DFT results

O vacancy near the interface of monoclinic HfO2 with its (001) face on amorphous SiO2, within non-crystalline SiO2, 0.6 Å from interface no. 1 by hybrid DFT (HSE06) (remark: one site in one model; a metastable level; this method missed its lab check) -> trap energy above the monoclinic HfO2 valence band, +2/+1 transition 4.87 eV, trap energy above the monoclinic HfO2 valence band, +1/0 transition 3.39 eV